We ran AM05 on Sb substituting for Te (next to 3 Re) in TaRe3S4Te4 (space group R3m) (1 in 16) and found that its electronic density of states near the Fermi level (within about 0.4 eV) is 0.431 states/eV per atom.
When the (110) surface of Mg2ZrRh (space group P4mm) (9.2 Å film) is calculated with r²SCAN, the mean nearest-neighbor separation is 2.749 Å, the separation of the film's two opposite outermost atomic planes is 6.997 Å and the shortest interatomic distance d<sub>min</sub> is 2.530 Å.
When Ni<sub>Au</sub> in AuPt<sub>3</sub>Hf<sub>4</sub> (space group Pm) (1 in 4) is calculated with r²SCAN, the substitutional energy is 0.2 eV.
We ran r²SCAN on the (10-10) Nb<sub>5</sub>Ta<sub>4</sub> surface (space group P-3m1) (8.0 Å film) and found that its surface energy γ is 2.6 J m-2.
When the (010) SnGe<sub>4</sub>C surface (space group Cm) (7.6 Å film) is calculated with EV93, the conduction band minimum below the vacuum level is 3.8 eV.
When the (010) surface of PbCd3S4 (space group Cm) (4.2 Å film) is calculated with HISS+SOC, the calculated band-gap energy is 3.4 eV.
We ran DFT-LDA on Ta<sub>i</sub><sup>×</sup> in PbTa<sub>2</sub>K<sub>3</sub>O<sub>9</sub> (space group P-3m1) (30-atom cell) and found that its electronic density of states near the Fermi level (within about 0.4 eV) is 0.081 states/eV per atom.
When the (10-10) Sn<sub>2</sub>Al<sub>3</sub>CoSc<sub>3</sub> surface (space group P-62m) (18.0 Å film) is calculated with r2SCAN+rVV10, the electronic density of states near the Fermi level (within about 0.2 eV) is 0.380 states/eV per atom.
When CoMoTaTi (space group F-43m) is calculated with GGA-PBEsol, the volume is 14 A^3/atom.
When Te substituting for Se (site 4 of 7) in HfSn3SSe7 (space group P3m1) (1 in 21) is calculated with r2SCAN+D3(BJ), the substitutional energy is 0.6 eV.
When the (010) surface of PtSbSe (space group Pmn21) (10.3 Å film) is calculated with r2SCAN+SOC (remark: doubtful: it includes the strain energy of another functional's geometry), the surface energy γ is 1.3 J m-2.
We ran r2SCAN+D3(BJ) on Sn<sub>3</sub>NbS<sub>7</sub>Se (space group P3m1) and found that its electronic density of states near the Fermi level (within about 0.4 eV) is 0.194 states/eV per atom.
When v<sub>Sn</sub><sup>×</sup> (next to 4 C) in Sn<sub>3</sub>Si<sub>3</sub>C<sub>4</sub>Ge<sub>2</sub> (space group Cm) (36-atom cell) is calculated with r²SCAN, the mean outward displacement of first-shell atoms from the defect site is 0.343 Å and the largest displacement of a host atom is 0.352 Å.
We ran r²SCAN on Bi<sub>Mo</sub> (site 2 of 2) in Mo<sub>2</sub>Zn<sub>3</sub>O<sub>9</sub> (space group P2<sub>1</sub>/m) (1 in 4) and found that its calculated largest E<sub>g</sub> near the Fermi energy is 1.528 eV and its calculated E<sub>LUMO</sub> − E<sub>HOMO</sub> is 0.000 eV.
We ran HSE on a (0001)-cut slab of W<sub>4</sub>Ti<sub>3</sub> (about 13 Å thick ({111} on the underlying cubic axes)) and found that its electronic density of states near the Fermi level (within about 0.2 eV) is 0.459 states/eV per atom.
We ran r²SCAN on Pt3Li (space group R-3m) and found that its lattice constant a is 5.442 Å, its c lattice constant is 6.679 Å, its ρ is 17.22 g/cc, its mean nearest-neighbor separation is 2.721 Å and its average nearest-neighbor distance around Li (CN = 12) is 2.723 Å.
We ran r²SCAN on Al<sub>3</sub>Ga<sub>3</sub>Nb<sub>2</sub> (space group P-4m2) and found that its lattice constant a is 3.804 Å and its c lattice constant is 8.589 Å.
We ran HSE on Zn<sub>4</sub>Ca<sub>5</sub>Ge (space group P4/mmm) and found that its electronic density of states near the Fermi level (within about 0.2 eV) is 0.519 states/eV per atom.
When Al<sub>Cu</sub> in stannite copper zinc germanium selenide (1 in 10) is calculated with r²SCAN, the lattice constant a is 5.633 Å, the c lattice constant is 11.23 Å, the mean dopant-site bond length (CN = 4) is 2.411 Å and the relative variation of the volume per atom is 2.375 %.
When the (110) Zr<sub>2</sub>Hf<sub>3</sub>C<sub>5</sub> surface (space group I4/mmm) (9.3 Å film) is calculated with vdW-DF3-opt1, the electronic density of states near the Fermi level (within about 0.2 eV) is 0.166 states/eV per atom.
When Pd<sub>Te</sub><sup>×</sup> in PdCs<sub>2</sub>SeTe (space group Imm2) (35-atom cell) is calculated with r2SCANh, the calculated largest E<sub>g</sub> near the Fermi energy is 1.579 eV and the calculated E<sub>LUMO</sub> − E<sub>HOMO</sub> is 1.579 eV.
We ran HSE on v<sub>P</sub><sup>×</sup> (site 4 of 5) in a sheet of AsP<sub>5</sub> (30-atom cell) and found that its calculated largest E<sub>g</sub> near the Fermi energy is 1.164 eV, its calculated E<sub>LUMO</sub> − E<sub>HOMO</sub> is 1.164 eV, its total spin magnetic moment of the cell is 1 μ_B and its highest spin moment of any atom is 0.300 μ_B.
We ran r2SCAN+rVV10 on Re<sub>In</sub> in pyrochlore indium disilicate (1 in 8) and found that its total spin magnetic moment of the cell is 0.000 μ_B and its highest spin moment of any atom is 0.000 μ_B.
When a sheet of HfZrTi2S8 (space group C2/m) (2 layers) is calculated with MACE-MPA-0+D3(BJ) (machine-learned potential), the cleavage energy is 0.4 J m-2.
We ran DFT-LDA on a neutral Mo vacancy (site 1 of 3) in WMo5N6 (space group R32) (48-atom cell) and found that its electronic density of states near the Fermi level (within about 0.4 eV) is 0.497 states/eV per atom.
We ran HSE on H<sub>i</sub><sup>×</sup> in Ga<sub>9</sub>Co<sub>2</sub>Ba (space group P6/mmm) (24-atom cell, from the pure elements) (remark: doubtful: it includes the strain energy of another functional's geometry) and found that its formation enthalpy is 0.4 eV.
When Ti<sub>Lu</sub> (site 2 of 2) in NbTaLu<sub>2</sub>O<sub>8</sub> (space group P2) (1 in 4) is calculated with r2SCAN+rVV10, the total spin magnetic moment of the cell is 1 μ_B and the highest spin moment of any atom is 0.676 μ_B.
We ran rVV10 on a two-dimensional (2D) nanosheet of NiSn<sub>2</sub>F<sub>6</sub> (space group P-3) (1 layer) and found that its conduction band minimum below the vacuum level is 4.9 eV.
When NbTa<sub>2</sub>VC<sub>4</sub> (space group I-4m2) is calculated with HSEsol, the electronic density of states near the Fermi level (within about 0.4 eV) is 0.348 states/eV per atom.
When a neutral Al vacancy (site 1 of 5) in In3Al5N6P2 (space group P3m1) (64-atom cell) is calculated with r²SCAN (remark: doubtful: the result may have an error that comes from the set-up or the analysis), the mean outward displacement of first-shell atoms from the defect site is 0.303 Å.
When the (100) surface of Zr2Ta3Ge4 (space group P21/c) (13.0 Å film) is calculated with r²SCAN, the electron work function is 4.6 eV.
When Zn<sub>2</sub>Ni<sub>2</sub>Co<sub>4</sub>C (space group P4/mmm) is calculated with optPBE-vdW (remark: doubtful: it includes the strain energy of another functional's geometry), the energy of mixing ΔE<sub>mix</sub> (reference states: Ni<sub>6</sub>Zn<sub>2</sub>C and Co<sub>6</sub>Zn<sub>2</sub>C, both in space group P4/mmm) is 12.02 meV atom⁻¹.